Computed values

1. Zr5RhZn4 (space group No. 123), (110) facet, 9.4 Å thick: HSE06 density of states N(E) averaged over approximately EF ± 0.2 eV 0.625 states/eV per atom
2. Ca4ZnAl (space group P4/mmm): WC density of states N(E) averaged over approximately EF ± 0.2 eV 0.773 states/eV per atom
3. Fe4ZnGa (space group No. 12), (100) facet, 10.5 Å thick: HSE06 density of states N(E) averaged over approximately EF ± 0.2 eV 0.293 states/eV per atom, near-EF spin polarization 3.65 %, highest spin moment of any atom 3.045 Bohr magnetons
4. LaPdGa (space group No. 189): optB88-vdW density of states N(E) averaged over approximately EF ± 0.2 eV 0.662 states/eV per atom
5. Nb5In (space group No. 123), (101) facet, 9.6 Å thick: LDA density of states N(E) averaged over approximately EF ± 0.2 eV 0.862 states/eV per atom
6. LiTiTe2 (space group No. 164): BEEF-vdW density of states N(E) averaged over approximately EF ± 0.2 eV 0.473 states/eV per atom, mean Fermi speed 1.566 10⁵ m/s, near-EF spin polarization 81.29 %, highest spin moment of any atom 0.872 Bohr magnetons
7. BaNiGa2 (space group Cmcm): TM density of states N(E) averaged over approximately EF ± 0.2 eV 0.598 states/eV per atom
8. Zr3As2, (001)-cut slab, about 10 Å thick, with titanium in place of the outermost zirconium: HSE06 density of states N(E) averaged over approximately EF ± 0.2 eV 0.415 states/eV per atom, near-EF spin polarization -7.84 %, highest spin moment of any atom 0.955 Bohr magnetons
9. Hf2Au3, (110)-cut slab, about 7 Å thick, with copper in place of the outermost gold: HSE06 density of states N(E) averaged over approximately EF ± 0.2 eV 0.422 states/eV per atom, near-EF spin polarization -9.10 %, highest spin moment of any atom 0.264 Bohr magnetons
10. In2BPAs2 (space group No. 44), (100) facet, 7.6 Å thick: PBEsol density of states N(E) averaged over approximately EF ± 0.2 eV 0.133 states/eV per atom
11. ScAgSn (space group No. 186), (10-10) facet, 3.9 Å thick: TASK density of states N(E) averaged over approximately EF ± 0.2 eV 0.519 states/eV per atom
12. Au7Zn2Ga2 (space group No. 44), (010) facet, 6.2 Å thick: PBEsol density of states N(E) averaged over approximately EF ± 0.2 eV 0.298 states/eV per atom
13. NbFeNi2 (space group I4/mmm): HSE06 density of states N(E) averaged over approximately EF ± 0.2 eV 0.300 states/eV per atom, near-EF spin polarization -22.67 %, highest spin moment of any atom 2.853 Bohr magnetons
14. RhPt2Al3 (space group P4/mmm), (110) surface, 6.2 Å film: r2SCAN density of states N(E) averaged over approximately EF ± 0.2 eV 0.443 states/eV per atom
15. Cu7Zn2Ga2 (space group No. 44), (010) facet, 5.4 Å thick: LDA (remark: doubtful) density of states N(E) averaged over approximately EF ± 0.2 eV 0.414 states/eV per atom
16. PuCl3 (space group No. 176): MVS (remark: doubtful) density of states N(E) averaged over approximately EF ± 0.2 eV 1.200 states/eV per atom, near-EF spin polarization 100 %
17. Hf4CN (space group Cmmm), (010) surface, 11.3 Å film: PBEsol density of states N(E) averaged over approximately EF ± 0.2 eV 0.733 states/eV per atom
18. Pd2AsTe, (11-20)-cut slab, slab thickness of about 8 Å: TM density of states N(E) averaged over approximately EF ± 0.2 eV 0.459 states/eV per atom
19. ordered Cs1.5Rb1.5Bi (space group No. 156): N12 density of states N(E) averaged over approximately EF ± 0.2 eV 0.641 states/eV per atom
20. TiAu2Zn2 (space group Cmcm): HSEsol density of states N(E) averaged over approximately EF ± 0.2 eV 0.313 states/eV per atom
21. Y2Ni2Sn (space group No. 71), (010) facet, 5.6 Å thick: HSE12 density of states N(E) averaged over approximately EF ± 0.2 eV 0.311 states/eV per atom
22. PdNiSn, (010) film, about 9 Å thick (on the ordered crystal's own axes): GAM density of states N(E) averaged over approximately EF ± 0.2 eV 0.594 states/eV per atom
23. ZrAg4, (110) film, about 14 Å thick ({210} on the underlying cubic axes), with Zn for the outermost Ag: PBEsol density of states N(E) averaged over approximately EF ± 0.2 eV 0.340 states/eV per atom
24. V5Ru6Zn (space group No. 65), (010) facet, 18.9 Å thick: HISS density of states N(E) averaged over approximately EF ± 0.2 eV 0.586 states/eV per atom
25. C40 VSi2 (space group P6422), (11-20) surface, 9.8 Å film: r2SCAN density of states N(E) averaged over approximately EF ± 0.2 eV 0.587 states/eV per atom
26. ZrGe3, (001)-cut slab, about 10 Å thick, with hafnium in place of the outermost zirconium: r2SCAN (remark: doubtful) density of states N(E) averaged over approximately EF ± 0.2 eV 0.367 states/eV per atom
27. Sb3Te2Se2 (space group C2/m), (010) surface, 10.7 Å film: HISS density of states N(E) averaged over approximately EF ± 0.2 eV 0.207 states/eV per atom
28. TaNiCu (space group P-6m2), (11-20) surface, 6.2 Å film: PBEsol density of states N(E) averaged over approximately EF ± 0.2 eV 1.118 states/eV per atom
29. SiTe (space group R-3m), sheet, 3 layers: r2SCAN density of states N(E) averaged over approximately EF ± 0.2 eV 0.101 states/eV per atom
30. In4Sn5 (space group No. 12), (010) facet, 9.6 Å thick: HSEsol (remark: doubtful) density of states N(E) averaged over approximately EF ± 0.2 eV 0.350 states/eV per atom
31. Ca4Ga2Al (space group No. 166), (10-11) facet, 4.4 Å thick: r2SCAN density of states N(E) averaged over approximately EF ± 0.2 eV 0.993 states/eV per atom
32. ordered Ga0.7Al0.3 (space group No. 12): HSE06 density of states N(E) averaged over approximately EF ± 0.2 eV 0.324 states/eV per atom